DFT results

compound; symmetry; case; functional; remark; result
(101)-oriented alpha-cristobalite SiO2 with 4.9 Q3 Si-OH surface sites per nm²; -; "band of the bend of OH bonded to Si (mixed with the motion of the slab's own bonds; Si-O stretch of OH bonded to Si; the lower in wavenumber of 2 such; 2 modes per cell) at the reacting site before the step O-HfCl3* + HCOOH → O-HfCl2(O2CH)* + HCl (earlier: HfCl4 binds at O-H and loses Cl as HCl), 1.6 nm² cell"; rev-vdW-DF2; "such values missed their lab check in r2SCAN+rVV10; less sure, as it couples to atoms that were held"; intensity-weighted average harmonic wavenumber 847 cm⁻¹
zinc-blende InP; -; S on the P site neighboring C on the P site, in its lowest form at each charge; HSE; -; "relaxation volume in charge state 0 -20.8 Å^3; lowest (most negative or least positive) strain derivative of the formation energy among defect orientations, (001) biaxial tension, q = 0 79 meV/%; max. slope of formation energy vs. (001) biaxial tensile strain across orientational variants of the defect, charge 0 86 meV/%; lowest slope of formation energy vs. tensile strain among defect orientations, uniaxial stress along [110], charge 0 35 meV/%; strain sensitivity of the defect formation energy under [110] uniaxial tensile stress, signed maximum over orientations (q = 0) 44 meV/%"
reactant complex of the gas-phase protolysis WOF4 + CH3C(O)OH → WO(CH3C(O)O)F3 + HF; -; singlet; PW6B95-D3(BJ)//ωB97X-D3(BJ); not checked against measurements; enthalpy relative to the separated reactants at 298 K -91.5 kJ mol⁻¹
Al3Ir; No. 194; unsupported 0.77-nm-thick nanosheet with (0001) faces, made, 6 atomic layers, both faces Al-terminated and cut 1.32 Å above the next Al/Ir layer; PBEsol + non-self-consistent spin-orbit coupling on rescaled r2SCAN geometries; run without spin, though it may be magnetic; DOS at E_F 0.851 states/(eV atom)
gaseous NiH(dmamp); -; name: (1-dimethylamino-2-methyl-2-propoxo)hydridonickel; ωB97X-D3(BJ); -; zero-point vibrational energy (ZPVE) 5.658 eV
bare Rh(111) surface; -; gain peak (mostly the C-O stretch of CO bonded to three Rh) in the infrared difference spectrum (after less before, reacting groups only, field normal to the surface, 20 cm-1 line width) of the step CoCp(CO)2 → Co(C5H5)(CO)* + CO*, 1.0 nm² cell; r2SCAN+rVV10; "such values missed their lab check in r2SCAN+rVV10; the product may have lower forms"; harmonic vibrational frequency 1744 cm⁻¹
TiAl3; No. 139; D022 structure, in tension along [110], other stresses relaxed; r²SCAN; run without spin, though a magnetic state lies lower at the highest stress; "separation of the titanium–aluminum neighbours most extended by the load at 12.5% applied tensile strain 3.040 Å; separation of the titanium–aluminum neighbours most extended by the load at 15% applied tensile strain 3.107 Å; separation of the titanium–aluminum neighbours most extended by the load at 17.5% applied tensile strain 3.175 Å; separation of the titanium–aluminum neighbours most extended by the load at 20% applied tensile strain 3.242 Å"
ScF3(100) at its fivefold site; -; reaction Sc(NMe2)2* + F* + HNMe2(g) → Sc(NMe2)3* + HF(g) at a top Sc atom (originally bonded to 5 F), 1.62 nm² cell; rev-vdW-DF2//r2SCAN+rVV10; "not checked against measurements; a state may be metastable; includes a rearrangement of the surface"; ΔE_uptake of the ligand 1.48 eV
amorphous In-Zn mixed oxide with a molar In-to-Zn ratio of 1:1; -; O atom (bonded to 4 In at 2.12 to 2.22 Å), defect-free, quenched sample 6; LAK on r2SCAN geometries; "such values missed their lab check; a learned potential made the glass"; ¹⁷O QCC (C_Q) -1.77 MHz
bare Mo(110) surface; -; "band of the scissor of CH2 bonded to C and Ru (mixed with the C-C stretch of CH2 bonded to C and Ru; 2 modes per cell) at the reacting site after the step Ru(dmbd)(CO)3 → Ru(dmbd)(CO)2* + CO* (dmbd = 2,3-dimethylbutadiene), 1.1 nm² cell"; r2SCAN+rVV10; "not checked against measurements; the product may have lower forms"; out-of-plane IR intensity per cell 0.0 km/mol
gas-phase insertion WH2Cp2 + SiF2 → WH(SiHF2)Cp2; -; -; r2SCAN-D4//ωB97X-D3(BJ); the same calculation in ωB97M-V missed its lab check on activation energies; enthalpy of activation at 298 K (singlet pathway, from separated reactants) 62.9 kJ mol⁻¹
bulk LaCl3; P63/m; etch reaction LaCl3(s) + N2H4(g) → LaCl3(N2H4)(g); RPBE//r2SCAN+rVV10; only r2SCAN+rVV10 has a lab check's verdict; net reaction energy per atom removed 0.59 eV
monoclinic ZrO2; P21/c; Si on Zr's site next to Ti on Zr's site, charge +1, spin 1/2, about C1 symmetry, nucleus: Ti with 6 O at 1.81 to 2.29 Å, part of the defect, 4.85 Å from the atom with the most spin; PBEsol on HSE06 geometries; "transition-metal guests' couplings missed their lab check; a lower, rearranged state exists"; "isotropic HFCC of titanium-47 0.07 MHz; axial component of the ⁴⁷Ti hyperfine tensor, (A∥ − a_iso)/2 -0.08 MHz"
α-TeO2; No. 92; Pd on the Te site; HSE; "less sure for a partly filled d or f shell; a charge may not be stable; the carriers may be the host's own; the host's gap may be too narrow"; "trap level E_t − E_v (-3/-4) 4.03 eV; trap depth E_c − E_t (-3/-4) 0.17 eV"
α-Al2O3; -; Se on the O site, charge +4, Se relaxed off the site, like an interstitial beside a vacancy, no free-carrier scattering, 1e20 defects/cm³; r2SCAN + T-matrix and Boltzmann transport; this method missed its lab check on dopants that give free carriers; "average mass-only phonon-defect scattering rate at 2 THz 0.45 ns⁻¹; average mass-only phonon-defect scattering rate at 3 THz 3.2 ns⁻¹; average mass-only phonon-defect scattering rate at 4 THz 18 ns⁻¹; average mass-only phonon-defect scattering rate at 6 THz 140 ns⁻¹; average mass-only phonon-defect scattering rate at 8 THz 71 ns⁻¹; average mass-only phonon-defect scattering rate at 12 THz 30 ns⁻¹"
amorphous In-Ga mixed oxide with a molar In-to-Ga ratio of 1:2; -; "In atom (bonded to 6 O; 3.91 Å from the defect) at an O vacancy holding two H (charge +2; as one H on metal and a hydroxyl; the missing O was bonded to 2 In and 1 Ga; nearest metals Ga at 1.9 Å, In at 2.7 Å, Ga at 3.0 Å, Ga at 3.2 Å and In at 3.4 Å)"; r²SCAN; "such values missed their lab check, which had only other elements; a learned potential made the glass"; "¹¹⁵In quadrupole coupling C_Q (eQV_zz/h) -190 MHz; asymmetry η_Q of the quadrupole coupling tensor 0.17"
reaction IrCp(CO)2* → Ir(CO)2* + (Cp)* on Ir(100); -; -; harmonic transition-state theory on r2SCAN+rVV10//rev-vdW-DF2; "the same calculation in rev-vdW-DF2 missed its lab check on barriers; an adsorbate's ring lies on the surface, and has nearly left its metal; it probably has a faster way to split"; "log10(k_1/s⁻¹), forward step, T = 200 °C 5.1; log10(k_1/s⁻¹), forward step, T = 300 °C 6.6; log10(k_1/s⁻¹), forward step, T = 400 °C 7.6"
reaction W(CH3)* → W* + CH3* on Si-terminated tetragonal WSi2(112) precovered with 4.8 CH per nm²; -; 1.24 nm² cell; rev-vdW-DF2; "this method puts whole depositions too far uphill; the surface itself rearranges; the layer rearranges into a higher form than its reference, and a lower one may exist"; reaction energy at infinite separation of the adsorbed species -0.25 eV
HfZrO4; Pc; Ti on Hf's site, net spin 1 μB at charge -1 and 2 μB at charge -2; DD-r2SCAN; such values missed their lab check; vertical optical ionization energy, electron to the conduction band, initial charge state -2 1.94 eV
m-HfO2 (-111) slab in vacuum (P21/c, 6 cation layers); -; with 2 H2O taken up on each face, doped with 1 Si for Hf per 44 Å² cell, dopants in the outermost cation layer; PBEsol on r2SCAN+rVV10 geometries; "the same calculation in r2SCAN+rVV10 missed its lab check; includes a lasting rearrangement of the host"; dopant segregation energy referenced to the film's central layers (negative when segregation is favoured) -1.153 eV per Si
layered hexagonal (held flat) Al0.75Sc0.25N with Si on 6.25% of the cation sites and compensating vacancies on 2.08% of the cation sites; -; clamped to the wurtzite phase's (0001) plane at +2% biaxial strain, one quasi-random Al32Sc12Si3N48 cell; HSE06 on r2SCAN+rVV10 geometries; not checked against measurements; energy above the wurtzite film 170.8 meV per formula unit
CF2 on AlN(10-10) with every top Al capped by one OH and every top N capped by one H; -; coverage 1.08 per nm², intact; r2SCAN+rVV10; "the surface is metastable, as it has a lower form; at best metastable, as a reacted form is lower in r2SCAN+rVV10"; "Bader net charge on the adsorbed molecule or its fragments -0.16 e; change in vacuum level on adsorption 0.81 eV"
CH3CH(CH3)NCHCH3(ads) → CH3CH(CH3)NCCH3(ads) + H(ads) on NiSi(010) (Ni/Si termination, b < a < c); -; -; harmonic transition-state theory on r2SCAN+rVV10//rev-vdW-DF2; the same calculation in rev-vdW-DF2 missed its lab check on barriers; "log10(k_1/s⁻¹), forward step, T = 200 °C 6.7; log10(k_1/s⁻¹), forward step, T = 300 °C 7.9; log10(k_1/s⁻¹), forward step, T = 400 °C 8.7; log10 of the reverse rate constant in s⁻¹ at 300 °C, per site at unit coverages 5.7; log10 of the reaction probability per gas-surface collision at 300 °C 0.0"
a free-standing (0001) film of 6 cation layers cut from wurtzite (P63mc) GaN; -; 2×2 cell, with 1 × (OH⁻ added on the positive face and H⁺ added on the negative face) per 35 Å² cell; r2SCAN+rVV10; "not checked against measurements; without spin, though a triplet is lower in r2SCAN+rVV10; it may have no barrier to the lower form; only metastable"; "average metal–nitrogen bond distance for N bonded to 3 cations at the negatively poled surface 1.87 Å; avg. N Bader charge (bound to 3 cations, negative polar face) -1.44 e; average cation–NH bond length for 3-fold coordinated NH on the negative polar surface 1.95 Å; mean atoms-in-molecules (AIM) charge of NH shared by 3 cations on the negatively poled face -1.06 e"